Simulation summary

formula  symmetry  method  result
HfVN  P4/nmm  r2SCAN meta-GGA  imaginary dielectric function ε2 (interband only) at 3 eV 14; imaginary dielectric function ε2 (interband only) at 5 eV 8.0
Sc4PdCu2In  R-3m  r2SCAN meta-GGA  imaginary dielectric function ε2 (interband only) at 3 eV 8.8; imaginary dielectric function ε2 (interband only) at 5 eV 10
LaZn2AsN  Cmcm  r2SCAN meta-GGA  imaginary dielectric function ε2 (interband only) at 0.5 eV 11; imaginary dielectric function ε2 (interband only) at 0.75 eV 9.0; imaginary dielectric function ε2 (interband only) at 1 eV 12; imaginary dielectric function ε2 (interband only) at 1.25 eV 9.6; imaginary dielectric function ε2 (interband only) at 1.5 eV 6.5; imaginary dielectric function ε2 (interband only) at 2 eV 5.8
SrLa3Pt8  R3m  r2SCAN meta-GGA  imaginary dielectric function ε2 (interband only) at 0.5 eV 48; imaginary dielectric function ε2 (interband only) at 0.75 eV 45; imaginary dielectric function ε2 (interband only) at 1 eV 49; imaginary dielectric function ε2 (interband only) at 1.25 eV 26; imaginary dielectric function ε2 (interband only) at 1.5 eV 27; imaginary dielectric function ε2 (interband only) at 2 eV 21
Nb6Mo5Al  Immm  r2SCAN meta-GGA  imaginary dielectric function ε2 (interband only) at 3 eV 22; imaginary dielectric function ε2 (interband only) at 5 eV 16
AuAsSe  P1  r2SCAN meta-GGA  imaginary dielectric function ε2 (interband only) at 0.5 eV 17; imaginary dielectric function ε2 (interband only) at 0.75 eV 11; imaginary dielectric function ε2 (interband only) at 1 eV 6.8; imaginary dielectric function ε2 (interband only) at 1.25 eV 8.1; imaginary dielectric function ε2 (interband only) at 1.5 eV 10; imaginary dielectric function ε2 (interband only) at 2 eV 8.1
Pd8Sn2Te  I4/mmm  r2SCAN meta-GGA  imaginary dielectric function ε2 (interband only) at 3 eV 8.6; imaginary dielectric function ε2 (interband only) at 5 eV 6.3
Ba3Zn4Al4  I-43m  r2SCAN meta-GGA  imaginary dielectric function ε2 (interband only) at 3 eV 13; imaginary dielectric function ε2 (interband only) at 5 eV 3.4
WNi6Sb  Pmm2  r2SCAN meta-GGA  imaginary dielectric function ε2 (interband only) at 0.5 eV 60; imaginary dielectric function ε2 (interband only) at 0.75 eV 46; imaginary dielectric function ε2 (interband only) at 1 eV 37; imaginary dielectric function ε2 (interband only) at 1.25 eV 34; imaginary dielectric function ε2 (interband only) at 1.5 eV 35; imaginary dielectric function ε2 (interband only) at 2 eV 32
Eu2SnS4  Pbam  r²SCAN+rVV10  imaginary dielectric function ε2 (interband only) at 3 eV 3.8; imaginary dielectric function ε2 (interband only) at 5 eV 6.5
Y3RuAl3Sn2  P-62m  r2SCAN meta-GGA  imaginary dielectric function ε2 (interband only) at 3 eV 20; imaginary dielectric function ε2 (interband only) at 5 eV 9.1
Mg5In6  P-1  r2SCAN meta-GGA  imaginary dielectric function ε2 (interband only) at 3 eV 9.6; imaginary dielectric function ε2 (interband only) at 5 eV 1.6
Ca2RuIrSi2  P-4m2  r2SCAN meta-GGA  imaginary dielectric function ε2 (interband only) at 0.5 eV 4.8; imaginary dielectric function ε2 (interband only) at 0.75 eV 3.0; imaginary dielectric function ε2 (interband only) at 1 eV 18; imaginary dielectric function ε2 (interband only) at 1.25 eV 24; imaginary dielectric function ε2 (interband only) at 1.5 eV 23; imaginary dielectric function ε2 (interband only) at 2 eV 13
SrAuZn11  C2/m  r2SCAN meta-GGA  imaginary dielectric function ε2 (interband only) at 0.5 eV 118; imaginary dielectric function ε2 (interband only) at 0.75 eV 71; imaginary dielectric function ε2 (interband only) at 1 eV 49; imaginary dielectric function ε2 (interband only) at 1.25 eV 36; imaginary dielectric function ε2 (interband only) at 1.5 eV 32; imaginary dielectric function ε2 (interband only) at 2 eV 25
manganese  I-43m  r2SCAN meta-GGA  imaginary dielectric function ε2 (interband only) at 0.5 eV 57; imaginary dielectric function ε2 (interband only) at 0.75 eV 49; imaginary dielectric function ε2 (interband only) at 1 eV 46; imaginary dielectric function ε2 (interband only) at 1.25 eV 37; imaginary dielectric function ε2 (interband only) at 1.5 eV 29; imaginary dielectric function ε2 (interband only) at 2 eV 18
YCoSi3  I4mm  r2SCAN meta-GGA  imaginary dielectric function ε2 (interband only) at 3 eV 17; imaginary dielectric function ε2 (interband only) at 5 eV 12
Mg5Ag4Ga4  I4/m  r2SCAN meta-GGA  imaginary dielectric function ε2 (interband only) at 3 eV 6.9; imaginary dielectric function ε2 (interband only) at 5 eV 1.4
ScHf2Pt9  P4/mmm  r2SCAN meta-GGA  imaginary dielectric function ε2 (interband only) at 3 eV 31; imaginary dielectric function ε2 (interband only) at 5 eV 9.5
Ni7GeSb2  I4/mmm  r2SCAN meta-GGA  imaginary dielectric function ε2 (interband only) at 0.5 eV 108; imaginary dielectric function ε2 (interband only) at 0.75 eV 94; imaginary dielectric function ε2 (interband only) at 1 eV 58; imaginary dielectric function ε2 (interband only) at 1.25 eV 34; imaginary dielectric function ε2 (interband only) at 1.5 eV 30; imaginary dielectric function ε2 (interband only) at 2 eV 16
SrPdAu  Imma  r2SCAN meta-GGA  imaginary dielectric function ε2 (interband only) at 3 eV 7.8; imaginary dielectric function ε2 (interband only) at 5 eV 4.2
MoAuAl2  P4/mmm  r2SCAN meta-GGA  imaginary dielectric function ε2 (interband only) at 0.5 eV 11; imaginary dielectric function ε2 (interband only) at 0.75 eV 10; imaginary dielectric function ε2 (interband only) at 1 eV 11; imaginary dielectric function ε2 (interband only) at 1.25 eV 16; imaginary dielectric function ε2 (interband only) at 1.5 eV 14; imaginary dielectric function ε2 (interband only) at 2 eV 18
V2AlN  P63/mmc  r2SCAN meta-GGA  imaginary dielectric function ε2 (interband only) at 0.5 eV 55; imaginary dielectric function ε2 (interband only) at 0.75 eV 41; imaginary dielectric function ε2 (interband only) at 1 eV 25; imaginary dielectric function ε2 (interband only) at 1.25 eV 24; imaginary dielectric function ε2 (interband only) at 1.5 eV 24; imaginary dielectric function ε2 (interband only) at 2 eV 19
YTiN2  R-3m  r2SCAN meta-GGA  imaginary dielectric function ε2 (interband only) at 3 eV 3.9; imaginary dielectric function ε2 (interband only) at 5 eV 7.4
PrCr2Si2C  P4/mmm  r2SCAN meta-GGA  imaginary dielectric function ε2 (interband only) at 0.5 eV 54; imaginary dielectric function ε2 (interband only) at 0.75 eV 44; imaginary dielectric function ε2 (interband only) at 1 eV 32; imaginary dielectric function ε2 (interband only) at 1.25 eV 25; imaginary dielectric function ε2 (interband only) at 1.5 eV 20; imaginary dielectric function ε2 (interband only) at 2 eV 16